First-principles data

According to r2SCAN+rVV10, O adsorbed on clean InP(110), coverage 12.2 nm⁻² (1.47 nm² slab cell) (remark: a rebuilt layer, which a real surface needn't reach) has a Q_Bader (mean, before modification) of surface P that ends up bonded to 4 added O of -0.82 e and a post-modification mean Bader charge of surface P bound to 4 added O of 3.87 e. At the r2SCAN+rVV10 level, initially bare rutile SnO2(110), after replacing 4.7 O per nm² by 2 Br each (1.29 nm² cell) (remark: sensitive to the slab's thickness) shows a Q_Bader (mean, before modification) of surface Sn that ends up bonded to 1 added Br of 2.53 e, a post-modification mean Bader charge of surface Sn bound to 1 added Br of 2.46 e, an initial mean bond distance to back-bonded O neighbours, intact bonds, for surface Sn that takes up 1 added Br of 2.035 Å and a mean bond distance from surface Sn carrying 1 added Br to its back-bonded O neighbours, intact bonds, after modification of 2.078 Å.